When BrCl (space group Cmcm) (+1% biaxial strain in the (100) plane) is calculated with r²SCAN+D3(BJ) (remark: doubtful: it relaxed to a cell whose proportions differ from the given one's by over 8%), the energy relative to the unstrained cell is 0.545 meV/atom and the mean in-plane stress, positive in tension is 0.296 GPa. We ran MACE-MPA-0 (machine-learned potential) on Cs2AgCl7 (space group I4/mmm) (+2.4% uniaxial strain along [001], other dimensions held) and found that its energy relative to the unstrained cell is 2.340 meV/atom and its uniaxial stress, positive in tension is 0.874 GPa. When rock salt yttrium(III) nitride (+1.5% biaxial strain parallel to (001), zero out-of-plane strain) is calculated with vdW-DF, the energy relative to the unstrained cell is 7.511 meV/atom and the mean in-plane stress, positive in tension is 5.115 GPa. When 4H-SnS2 (space group P63mc) (+3.38% shear strain between [1-100] and [0001]) is calculated with DFT-LDA, the energy relative to the unstrained cell is 0.926 meV/atom and the shear stress is 0.378 GPa. When Mg3Zn2O5 (space group #12) ((010) in-plane biaxial strain of -0.75%) is calculated with DFT (PBEsol), the energy relative to the unstrained cell is 1.188 meV/atom and the mean in-plane stress, positive in tension is -2.700 GPa. We ran PET-OMAD-S+D3(BJ) (machine-learned potential) on platinum disulphide (space group #186) ((0001) in-plane biaxial strain of +1.6%) (remark: doubtful: it relaxed to a cell whose proportions differ from the given one's by over 8%) and found that its energy relative to the unstrained cell is 5.533 meV/atom and its mean in-plane stress, positive in tension is 3.175 GPa. When ilmenite-type magnesium metagermanate (ε_[0001] = +0.5%, uniaxial) is calculated with PET-OMat-S (machine-learned potential), the energy relative to the unstrained cell is 0.197 meV/atom and the uniaxial stress, positive in tension is 1.236 GPa. When Cs2Sn2Cl5I (space group #38) ((001) in-plane biaxial strain of +2%) is calculated with MACE-MPA-0 (machine-learned potential), the energy relative to the unstrained cell is 3.878 meV/atom and the mean in-plane stress, positive in tension is 0.766 GPa. We ran r2SCAN meta-GGA on Mg3Cu2In (space group #123) ((001) in-plane biaxial strain of -1.5%) (remark: doubtful: the k-mesh, or the interpolation on it, may be too coarse) and found that its energy relative to the unstrained cell is 3.321 meV/atom and its mean in-plane stress, positive in tension is -2.080 GPa. We ran r²SCAN+SOC on galena (lead monosulfide) (space group #225) (ε_[110] = +1%, uniaxial) and found that its energy relative to the unstrained cell is 0.517 meV/atom and its uniaxial stress, positive in tension is 0.649 GPa. When ilmenite-type ZnSnO3 (space group R-3) (+3.6% uniaxial strain along [0001]) is calculated with rigid-ion Morse (force field), the energy relative to the unstrained cell is 8.694 meV/atom and the uniaxial stress, positive in tension is 6.757 GPa. We ran PET-OMat-S (machine-learned potential) on K3InBr4 (space group #139) ((001) in-plane biaxial strain of +3.6%) and found that its energy relative to the unstrained cell is 8.873 meV/atom and its mean in-plane stress, positive in tension is 0.952 GPa. We ran PET-OMAD-S (machine-learned potential) on HfSeH2 (space group #31) (ε = +2% along [100], all other strain components zero) and found that its energy relative to the unstrained cell is 2.348 meV/atom and its uniaxial stress, positive in tension is 3.505 GPa. We ran rVV10 on Sn3GeS2Se6 (space group #156) (ε_[1-100] = -2.4%, uniaxial) and found that its energy relative to the unstrained cell is 3.722 meV/atom and its uniaxial stress, positive in tension is -1.745 GPa. We ran MACE-MPA-0 (machine-learned potential) on rhombohedral lanthanum iron oxide ((0001) in-plane biaxial strain of -1.2%) and found that its energy relative to the unstrained cell is 3.982 meV/atom and its mean in-plane stress, positive in tension is -4.259 GPa. We ran PBEsol+D3 on cubic aluminum monophosphide (ε_[110] = -1%, uniaxial) and found that its energy relative to the unstrained cell is 0.801 meV/atom and its uniaxial stress, positive in tension is -1.242 GPa. When cubic gallium mononitride (+4.5% shear, axes [110] and [001]) is calculated with PBEsol+D3(BJ), the energy relative to the unstrained cell is 10.91 meV/atom and the shear stress is 6.942 GPa. We ran vdW-DF3-opt1 on elemental silicon (space group #206) (ε_[111] = +1.2%, uniaxial) and found that its energy relative to the unstrained cell is 1.276 meV/atom and its uniaxial stress, positive in tension is 1.836 GPa. When Ge3Si (space group #160) ((0001) in-plane biaxial strain of +2%) is calculated with rMS-RPBEl, the energy relative to the unstrained cell is 9.871 meV/atom and the mean in-plane stress, positive in tension is 3.471 GPa. We ran PET-MAD-S 1.6 (machine-learned potential) on SrClBr (space group #166) ((11-20) in-plane biaxial strain of -1%) and found that its energy relative to the unstrained cell is 0.993 meV/atom and its mean in-plane stress, positive in tension is -0.511 GPa. We ran GFN1-xTB (tight binding) on carbon (space group #166) (ε = +3.6% along [0001], all other strain components zero) and found that its energy relative to the unstrained cell is 0.803 meV/atom and its uniaxial stress, positive in tension is 0.762 GPa. When InGaAl2P4 (space group #38) ((001) in-plane biaxial strain of +1%) is calculated with PET-OMAD-S (machine-learned potential), the energy relative to the unstrained cell is 1.400 meV/atom and the mean in-plane stress, positive in tension is 1.035 GPa. We ran r2SCAN meta-GGA on arsenopyrite-type FeAsTe (ε_[010] = -3%, uniaxial) and found that its energy relative to the unstrained cell is 14.94 meV/atom and its uniaxial stress, positive in tension is -9.145 GPa. When V2TaSn (space group Cmcm) (-2.25% biaxial strain in the (001) plane) is calculated with PET-OMat-S (machine-learned potential), the energy relative to the unstrained cell is 15.44 meV/atom and the mean in-plane stress, positive in tension is -7.012 GPa. We ran GFN1-xTB (tight binding) on InGa2BAs4 (space group #160) (-2.4% biaxial strain parallel to (0001), zero out-of-plane strain) and found that its energy relative to the unstrained cell is 12.62 meV/atom and its mean in-plane stress, positive in tension is -4.188 GPa. When theta-tantalum(III) nitride (space group #187) ((10-10) in-plane biaxial strain of +0.75%) is calculated with PET-MAD-S 1.6 (machine-learned potential), the energy relative to the unstrained cell is 2.533 meV/atom and the mean in-plane stress, positive in tension is 4.821 GPa. We ran PET-OMat-S+D3(BJ) (machine-learned potential) on GeSbSe3 (space group #148) (ε_[1-100] = +1%, uniaxial) and found that its energy relative to the unstrained cell is 0.396 meV/atom and its uniaxial stress, positive in tension is 0.418 GPa. We ran DFT (PBEsol) on Ga2S2Te (space group #109) ((110) in-plane biaxial strain of +1.5%) and found that its energy relative to the unstrained cell is 1.787 meV/atom and its mean in-plane stress, positive in tension is 0.740 GPa. When fergusonite lutetium orthoniobate (space group #15) (ε = +2.4% along [100], all other strain components zero) is calculated with DFT (PBEsol), the energy relative to the unstrained cell is 4.956 meV/atom and the uniaxial stress, positive in tension is 5.399 GPa. We ran PET-OMAD-S (machine-learned potential) on MoN2 (space group P63/mmc) (+2.4% uniaxial strain along [11-20], other dimensions held) and found that its energy relative to the unstrained cell is 7.720 meV/atom and its uniaxial stress, positive in tension is 10.87 GPa. We ran PBEsol+D3(BJ) on Li2TlGaTe4 (space group #82) (ε_[001] = +1%, uniaxial) and found that its energy relative to the unstrained cell is 0.167 meV/atom and its uniaxial stress, positive in tension is 0.192 GPa. We ran bond-order (force field) on wurtzite ZnTe (space group P63mc) (+4.5% uniaxial strain along [0001]) and found that its energy relative to the unstrained cell is 11.30 meV/atom and its uniaxial stress, positive in tension is 2.825 GPa.